With rev-vdW-DF2, we obtain for the reaction Hf(MeCp)(NH3)* → Hf(NH3)* + (MeCp)* on Hf/N-terminated HfN(100) (remark: this method missed its lab check; the saddle has no imaginary mode on a rigid slab; DFT didn't follow the whole path) an ETS − EIS, with the adsorbed reactant as initial state of 1.30 eV.
With r2SCAN+rVV10//rev-vdW-DF2, we obtain for the reaction Ni(CH2CHCH2)(Cp)* → Ni(Cp)* + CH2CHCH2* on Ni-terminated δ-Ni2Si(100) (axes b < a < c) precovered with 3.8 Cl per nm² (simulation cell of 1.05 nm² in the surface plane) (remark: the same calculation in rev-vdW-DF2 missed its lab check on clean surfaces' barriers; the layer rearranges into a higher form than its reference, and a lower one may exist; the barrier may be too high, as the path starts above the reactants' lowest state) an ETS − EIS, with the adsorbed reactant as initial state of 0.65 eV.
With RPBE//rev-vdW-DF2, we obtain for the CH3CH(CH3)OH* → CH3CH(CH3)O* + H* step on the (111) facet of Rh precovered with 1.3 hfac per nm² (1.57 nm² cell, hfac: hexafluoroacetylacetonate) (remark: the barrier may be too high, as the path starts above the reactants' lowest state) an ETS − EIS, with the adsorbed reactant as initial state of 1.21 eV.
Calculations on CHCHC* → CHC* + CH* on Al-terminated Ni2Al3(10-11) with rev-vdW-DF2 (remark: this method missed its lab check; a much lower path may exist) yield an ETS − EIS, with the adsorbed reactant as initial state of 1.45 eV.
With rev-vdW-DF2, we obtain for the reaction AlH3F* → AlH3* + F* on Al/Ru-terminated RuAl(110) (remark: this method missed its lab check; the top lies below the separated reactants or products) an ETS − EIS, with the adsorbed reactant as initial state of 0.46 eV.
Calculations on the reaction Ru(cymene)(tmm)* → Ru(cymene)* + tmm* on Ru(0001) precovered with 5.0 O per nm² (1.59 nm² cell, cymene: p-cymene, tmm: trimethylenemethane) with RPBE//rev-vdW-DF2 (remark: the path may rise further; only an estimate, as no saddle converged; the reactant is unbound in this method, so this means little) yield an ETS − EIS, with the adsorbed reactant as initial state of 0.67 eV.
With optB88-vdW//rev-vdW-DF2, we obtain for CCCH2CH2C(O)O(a) → CCCH2CH2CO(a) + O(a) on the Ir(100) facet (remark: the same calculation in rev-vdW-DF2 missed its lab check) an ETS − EIS, with the adsorbed reactant as initial state of 0.35 eV.
Calculations on the reaction Cu(hfac)(cod)* → Cu(cyclo[CH2CH2CHCHCH2CHCHCH])(hfac)* + H* on Al-terminated θ-CuAl2(001) precovered with 1.6 hfac per nm² (1.83 nm² cell, cod: 1,5-cyclooctadiene, hfac: hexafluoroacetylacetonate) with optB88-vdW//rev-vdW-DF2 (remark: the same calculation in rev-vdW-DF2 missed its lab check on clean surfaces' barriers; the surface itself rearranges; the layer rearranges into a higher form than its reference, and a lower one may exist; an adsorbed state may be short-lived; it may split as it lands; the barrier may be far too high, as the path may not begin at the reactant's lowest pose; the barrier may be too low, as DFT didn't follow the whole path) yield an ETS − EIS, with the adsorbed reactant as initial state of 1.86 eV.
With r2SCAN+rVV10//rev-vdW-DF2, we obtain for CH3OH* → CH2OH* + H* on ethylbenzene-precovered Mo(321) (1.2 molecules/nm²) (1.67 nm² cell, PhEt: ethylbenzene) (remark: the same calculation in rev-vdW-DF2 missed its lab check on clean surfaces' barriers) an ETS − EIS, with the adsorbed reactant as initial state of 0.65 eV and a reverse reaction barrier with respect to separately adsorbed products of 1.49 eV.
Calculations on the reaction AlH(CH3)2* → AlH(CH3)* + CH3* on Al/Ni-terminated NiAl(110) precovered with 3.2 CH2CHCH2 per nm² (0.94 nm² cell) with r2SCAN+rVV10//rev-vdW-DF2 (remark: the same calculation in rev-vdW-DF2 missed its lab check on clean surfaces' barriers; the saddle has no imaginary mode on a rigid slab) yield an ETS − EIS, with the adsorbed reactant as initial state of 0.43 eV, a reverse reaction barrier with respect to separately adsorbed products of 0.34 eV, a saddle-point energy with respect to the gaseous reactant of -1.65 eV and a transition-state energy relative to that on the clean surface, both referenced to the gas phase of 0.12 eV.
With r2SCAN+rVV10//rev-vdW-DF2, we obtain for the reaction Ti(N(CH3)2)3(Cp)* → Ti(N(CH3)2)3* + (Cp)* on Si-terminated C49-TiSi2(021) (axes a < c < b) (remark: the same calculation in rev-vdW-DF2 missed its lab check; only an estimate, as no saddle converged) an ETS − EIS, with the adsorbed reactant as initial state of 0.86 eV and a saddle-point energy with respect to the gaseous reactant of -0.54 eV.
With RPBE//rev-vdW-DF2, we obtain for TiF4(ads) → TiF3(ads) + F(ads) on Al-terminated Al3Ti(110), CH3-precovered at 7.1 nm⁻² (simulation cell of 1.4 nm² in the surface plane) (remark: the surface itself rearranges; the layer rearranges into a lower form than its reference; an adsorbed state may be short-lived; the layer has a lower arrangement that the search missed; counts from the reactant's rearranged layer; the top may be too high, as its layer is in a higher form than the reactant's; the search may have missed a lower arrangement of the layer; the layer is metastable; the reactant is unbound in this method, so this means little) an ETS − EIS, with the adsorbed reactant as initial state of 1.27 eV.
With RPBE//rev-vdW-DF2, we obtain for the reaction CH3C(CH)NCHCH* → CH3CCH* + CHCHN* on Ni/Si-terminated NiSi(010) (axes b < a < c) an ETS − EIS, with the adsorbed reactant as initial state of 1.33 eV.
With optB88-vdW//rev-vdW-DF2, we obtain for the surface reaction Al(CH3)I* → AlI* + CH3* on η2 CuAl(001) (Al/Cu termination, b < c < a setting) (remark: the same calculation in rev-vdW-DF2 missed its lab check) an ETS − EIS, with the adsorbed reactant as initial state of 0.61 eV.
Calculations on the reaction Si2H6* → 2 SiH3* on Si-terminated tetragonal WSi2(112) precovered with 14.5 Si per nm² (simulation cell of 1.24 nm² in the surface plane) with r2SCAN+rVV10//rev-vdW-DF2 (remark: the same calculation in rev-vdW-DF2 missed its lab check on clean surfaces' barriers; the surface itself rearranges; the layer rearranges into a lower form than its reference; an adsorbed state may be short-lived; the search may have missed a lower arrangement of the layer) yield an ETS − EIS, with the adsorbed reactant as initial state of 1.02 eV.
With optB88-vdW//rev-vdW-DF2, we obtain for the reaction Si3H8* → SiH3SiHSiH3* + H* on Si-terminated MnP-type RhSi(011) (axes b < a < c) precovered with 4.4 CH2CHCH2 per nm² (1.58 nm² cell) (remark: the same calculation in rev-vdW-DF2 missed its lab check on clean surfaces' barriers; the saddle has no imaginary mode on a rigid slab; the barrier may be too low, as DFT didn't follow the whole path) an ETS − EIS, with the adsorbed reactant as initial state of 1.49 eV and a saddle-point energy with respect to the gaseous reactant of 0.88 eV.
With r2SCAN+rVV10//rev-vdW-DF2, we obtain for CH3NH* → CH2NH* + H* on the Mo/Si-terminated (110) surface of tetragonal MoSi2 (remark: the same calculation in rev-vdW-DF2 missed its lab check) an ETS − EIS, with the adsorbed reactant as initial state of 0.97 eV.
With RPBE//rev-vdW-DF2, we obtain for the reaction Si(CH3)3(OH)* → Si(CH3)3* + OH* on W(110) an ETS − EIS, with the adsorbed reactant as initial state of 1.03 eV and a saddle-point energy with respect to the gaseous reactant of 0.85 eV.